First-principles data

formula  space group  case  functional  remark  cell spin magnetic moment [Bohr magnetons]  largest local magnetic moment (spin contribution) [Bohr magnetons]
Ca2LaFeO6  R-3  neutral Ca monovacancy, 40-atom supercell  PBEsol  not the ground state  14  2.262